We ran harmonic transition-state theory on rev-vdW-DF2 on the cleavage of CNH* into NH* and a carbon adatom on the Si/Ti-terminated (131) facet of C54-phase TiSi$_{2}$ (axis convention a < b < c) (remark: this method missed its lab check on barriers; the surface itself rearranges) and found that its log10 of the backward rate constant in s⁻¹ (300 °C, per site at unit coverages) is -3.8.
We ran harmonic transition-state theory on r2SCAN+rVV10//rev-vdW-DF2 on the reaction Al(hfac)I* → AlI* + hfac* on Al-terminated θ-CuAl2(001) (hfac: hexafluoroacetylacetonate) (remark: the same calculation in rev-vdW-DF2 missed its lab check on barriers; the surface itself rearranges; the saddle has no imaginary mode on a rigid slab) and found that its log10 of the backward rate constant in s⁻¹ (300 °C, per site at unit coverages) is 9.3.
When the reaction CH3NH2* → CH2NH2* + H* on Si-terminated NbSi2(10-12) is calculated with harmonic transition-state theory on optB88-vdW//rev-vdW-DF2 (remark: the same calculation in rev-vdW-DF2 missed its lab check on barriers), the log10 of the backward rate constant in s⁻¹ (300 °C, per site at unit coverages) is -1.5 and the log10 of the reaction probability per collision from the gas (300 °C) is -7.2.
When SiH(CH$_{3}$)$_{2}$(ads) → Si(CH$_{3}$)$_{2}$(ads) + H(ads) on the Ru(0001) surface is calculated with harmonic transition-state theory on rev-vdW-DF2 (remark: this method missed its lab check on barriers), the log10 of the backward rate constant in s⁻¹ (300 °C, per site at unit coverages) is 12.3.
When the surface step MoCl$_{4}$* + SiI$_{3}$* → MoCl$_{3}$* + SiClI$_{3}$* on the silicon-terminated (112) face of tetragonal MoSi$_{2}$ is calculated with harmonic transition-state theory on RPBE//rev-vdW-DF2 (remark: an adsorbate has partly split; the surface itself rearranges; further bonds break past the saddle), the log10 of the backward rate constant in s⁻¹ (300 °C, per site at unit coverages) is -8.6.
When AlH$_{2}$I(ads) → AlHI(ads) + H(ads) on the Cu(111) surface is calculated with harmonic transition-state theory on optB88-vdW//rev-vdW-DF2 (remark: the same calculation in rev-vdW-DF2 missed its lab check on barriers; an adsorbate has partly split), the log10 of the backward rate constant in s⁻¹ (300 °C, per site at unit coverages) is 11.8.
We ran harmonic transition-state theory on optB88-vdW//rev-vdW-DF2 on the *Al(CH3CH(CH2)CH3)2 + *RhCl(PF3)2 → *Al(CH3CH(CH2)CH3)2Cl + *Rh(PF3)2 step over the Al–Rh-terminated RhAl (110) facet (remark: the same calculation in rev-vdW-DF2 missed its lab check on barriers; an adsorbate has partly split; no saddle, as the path falls straight to the products) and found that its log10 of the backward rate constant in s⁻¹ (300 °C, per site at unit coverages) is 5.1.
When Mo(C$_{6}$H$_{6}$)(NH$_{3}$)* → Mo(C$_{6}$H$_{6}$)(NH$_{2}$)* + H* on the Mo/N-terminated β-Mo$_{2}$N(001) surface is calculated with harmonic transition-state theory on r2SCAN+rVV10//rev-vdW-DF2 (remark: the same calculation in rev-vdW-DF2 missed its lab check on barriers), the log10 of the backward rate constant in s⁻¹ (300 °C, per site at unit coverages) is -1.0.
When SiF$_{2}$N(CH$_{3}$)$_{2}$* dissociation to SiFN(CH$_{3}$)$_{2}$* + F* on the NiSi(111) surface exposing both Ni and Si is calculated with harmonic transition-state theory on r2SCAN+rVV10//rev-vdW-DF2 (remark: the same calculation in rev-vdW-DF2 missed its lab check on barriers; the surface itself rearranges; no saddle, as the path falls straight to the products), the log10 of the backward rate constant in s⁻¹ (300 °C, per site at unit coverages) is 3.0.
We ran harmonic transition-state theory on r2SCAN+rVV10//rev-vdW-DF2 on the reaction AlI$_{2}$* + NiCl$_{2}$* → AlClI$_{2}$* + NiCl* on the Al/Ni-terminated NiAl(110) surface (remark: the same calculation in rev-vdW-DF2 missed its lab check on barriers; a pose with a barely broken bond is lower; further bonds break past the saddle) and found that its log10 of the backward rate constant in s⁻¹ (300 °C, per site at unit coverages) is 7.9.
We ran harmonic transition-state theory on optB88-vdW//rev-vdW-DF2 on BHCl(ads) → BCl(ads) + H(ads) on the Rh(211) surface (remark: the same calculation in rev-vdW-DF2 missed its lab check on barriers) and found that its log10 of the backward rate constant in s⁻¹ (300 °C, per site at unit coverages) is 8.3.
We ran harmonic transition-state theory on RPBE//rev-vdW-DF2 on H$_{2}$* + F* → HF* + H* on an Al-terminated RuAl(100) slab (remark: a lower minimum than the products' lies just after the saddle) and found that its log10 of the backward rate constant in s⁻¹ (300 °C, per site at unit coverages) is 12.2.
We ran harmonic transition-state theory on optB88-vdW//rev-vdW-DF2 on Al(CH$_{2}$CHCH$_{2}$)I$_{2}$(a) → AlI$_{2}$(a) + CH$_{2}$CHCH$_{2}$(a), CoAl(110), Al/Co termination (remark: the same calculation in rev-vdW-DF2 missed its lab check on barriers; a bond is so stretched that an adsorbate may be little more than its pieces; only an estimate, as no saddle converged) and found that its log10 of the backward rate constant in s⁻¹ (300 °C, per site at unit coverages) is 3.2.
We ran harmonic transition-state theory on rev-vdW-DF2 on the elementary step SiF$_{2}$CH$_{3}$* + * → SiFCH$_{3}$* + F* on TaSi$_{2}$(10$\bar{1}$2) with Si termination (remark: this method missed its lab check on barriers; the saddle has no imaginary mode on a rigid slab; a lower minimum than the products' lies just after the saddle) and found that its log10 of the backward rate constant in s⁻¹ (300 °C, per site at unit coverages) is 13.1.
We ran harmonic transition-state theory on optB88-vdW//rev-vdW-DF2 on NH$_{3}$* → NH$_{2}$* + H* on Mo(321) precovered with 9.0 C/nm² (surface cell area 1.11 nm²) (remark: the same calculation in rev-vdW-DF2 missed its lab check on clean surfaces' barriers; the surface itself rearranges; the layer rearranges into a higher form than its reference, and a lower one may exist; the search may have missed a lower arrangement of the layer; may include a further rebuilding of the surface) and found that its log10 of the backward rate constant in s⁻¹ (300 °C, per site at unit coverages) is -0.1.
We ran harmonic transition-state theory on RPBE//rev-vdW-DF2 on *CH$_{3}$CH$_{2}$CH$_{2}$CH$_{3}$ → *CH$_{3}$CH$_{2}$CH$_{2}$CH$_{2}$ + *H on t-WSi$_{2}$(112) (tetragonal phase, Si-terminated) and found that its log10 of the backward rate constant in s⁻¹ (300 °C, per site at unit coverages) is -6.0 and its log10 of the reaction probability per collision from the gas (300 °C) is -18.4.
When the reaction CH3OH* → CH2OH* + H* on Al-terminated Al3Ta(110) is calculated with harmonic transition-state theory on RPBE//rev-vdW-DF2 (remark: a lower minimum than the products' lies just after the saddle), the log10 of the backward rate constant in s⁻¹ (300 °C, per site at unit coverages) is 1.9.
When the reaction cyclo[CH(SiCl2)CHCHCHCH]* → (Cp)* + SiCl2* on Sc/Si-terminated ScSi(010) (axes c < a < b) is calculated with harmonic transition-state theory on optB88-vdW//rev-vdW-DF2 (remark: the same calculation in rev-vdW-DF2 missed its lab check on barriers; the saddle is mainly another motion than the bond's breaking; further bonds break past the saddle), the log10 of the backward rate constant in s⁻¹ (300 °C, per site at unit coverages) is -1.9.
We ran harmonic transition-state theory on RPBE//rev-vdW-DF2 on the reaction Al(CH3)2BrCl* + TiBr3* → Ti(CH3)Br3* + Al(CH3)BrCl* on Al-terminated γ-TiAl(110) (remark: only an estimate, as no saddle converged; further bonds break past the saddle) and found that its log10 of the backward rate constant in s⁻¹ (300 °C, per site at unit coverages) is 1.1.
We ran harmonic transition-state theory on r2SCAN+rVV10//rev-vdW-DF2 on the reaction WF6* + BH2* → WF5* + BH2F* on W(110) (remark: the same calculation in rev-vdW-DF2 missed its lab check on barriers; the path may rise further; only an estimate, as no saddle converged; further bonds break past the saddle) and found that its log10 of the backward rate constant in s⁻¹ (300 °C, per site at unit coverages) is -6.1.
We ran harmonic transition-state theory on rev-vdW-DF2 on the reaction AlH2(EtCp)* → AlH2* + (EtCp)* on Al/Ir-terminated IrAl(110) (remark: this method missed its lab check on barriers; a bond is so stretched that an adsorbate may be little more than its pieces; the path may rise further; only an estimate, as no saddle converged) and found that its log10 of the backward rate constant in s⁻¹ (300 °C, per site at unit coverages) is 6.5.
When Cl$_{2}$* → 2 Cl* on Si-terminated IrSi(011) (b < a < c setting) is calculated with harmonic transition-state theory on RPBE//rev-vdW-DF2 (remark: no saddle, as the path falls straight to the products; a reactant or product has no intact minimum), the log10 of the backward rate constant in s⁻¹ (300 °C, per site at unit coverages) is -15.6.
When the reaction star-C4* → CCC* + C* on Ir(211) (star-C4: three bare carbon atoms around a fourth) is calculated with harmonic transition-state theory on r2SCAN+rVV10//rev-vdW-DF2 (remark: the same calculation in rev-vdW-DF2 missed its lab check on barriers), the log10 of the backward rate constant in s⁻¹ (300 °C, per site at unit coverages) is -2.1.
We ran harmonic transition-state theory on RPBE//rev-vdW-DF2 on the reaction chd* → cyclo[CH2CHCHCHCHCH]* + H* on N/Ti-terminated TiN(100) (chd: 1,3-cyclohexadiene) and found that its log10 of the backward rate constant in s⁻¹ (300 °C, per site at unit coverages) is 5.3 and its log10 of the reaction probability per collision from the gas (300 °C) is -18.3.